{"formula": "M-neodymium tantalate", "xc": "r²SCAN", "highest phonon frequency ω_max [cm⁻¹]": 831, "frequency of the uppermost LO branch as q → 0 [cm⁻¹]": 831, "⟨ωph⟩ [cm⁻¹]": 353, "Debye temperature from the mean phonon frequency [K]": 677, "maximum phonon gap width Δω_max [cm⁻¹]": 24, "ZPE [meV per atom]": 65.6}
{"formula": "copper(I) dicyanamide (CuC₂N₃)", "sg": "Cmcm", "case": "holes in the valence band", "xc": "HSE06 + SOC", "(S²σ/τ)_max at T = 300 K [×10¹⁰ W/(m K² s)]": 30, "(S²σ/τ)_max at T = 600 K [×10¹⁰ W/(m K² s)]": 64, "(S²σ/τ)_max at T = 900 K [×10¹⁰ W/(m K² s)]": 84}
{"formula": "Ag₆S₂Te", "sg": "C2/m", "xc": "r²SCAN+rVV10", "remark": "has imaginary modes", "most imaginary phonon frequency [cm⁻¹]": -37}
{"formula": "Ca₃Ge₄Ir₄", "sg": "I4̄3m", "xc": "r²SCAN", "Ca root mean square displacement (1D RMSD) at 298 K [Å]": 0.148, "Ir root mean square displacement (1D RMSD) at 298 K [Å]": 0.072, "Ge root mean square displacement (1D RMSD) at 298 K [Å]": 0.084}